Within rev-vdW-DF2//r2SCAN+rVV10, the reaction O-SiH3* + H2O2 → O-SiH2(OH)* + H2O (oxidant's insertion; following O-H* + SiH3(NiPr2) → O-SiH3* + HNiPr2; the grafted Si is bonded to one O of the surface) on α-cristobalite SiO2(101) with 4.9 single silanols per nm² (1.63 nm² cell) (remark: not checked against measurements) is found to have an E$_a$ (relative to the adsorbed state) of 0.55 eV.
The reaction O-SiH3* + H2O → O-SiH2(OH)* + H2 (co-reactant's ligand exchange; following O-H* + SiH3(NiPr2) → O-SiH3* + HNiPr2; the grafted Si is bonded to two O of the surface) on hydroxylated monoclinic HfO2(-111), with 2.3 terminal OH and 2.3 bridging OH per nm² (1.31 nm² cell) was studied in rev-vdW-DF2//r2SCAN+rVV10 (remark: r2SCAN+rVV10 missed its lab check on barriers; a higher saddle may lie on the way; the barrier may be largely the molecule's release from another site), where its forward barrier from the adsorbed state equals 1.03 eV and its relative energy of the TS (separated reactants = 0) equals -0.23 eV.